Computed values

formula & symmetry & system & method & result \\
\hline
Cu2CdSiSe4 & I-4 & -1.2% biaxial strain in the (001) plane & PET-OMAD-S (machine-learned potential) & strain energy per atom 1.283 meV per atom; direction-averaged in-plane stress σ$_{ip}$ (positive for tension) -0.787 GPa \\
MgAl2ZrO6 & P4/mmm & - & SCAN & computed band gap E$_{g}$ 2.3 eV \\
Mo2NbN3 & P-6 & -1.5% uniaxial strain along [0001] & DFT (PBEsol) & density of states within about 0.2 eV of the Fermi energy 0.786 states/eV per atom; strain energy per atom 3.696 meV per atom; uniaxial stress σ (positive in tension) -7.023 GPa \\
BiAs & F$\bar{4}$3m & - & PET-MAD-S 1.6 (machine-learned potential) & energy per atom referenced to the R3m structure 367.8 meV per atom \\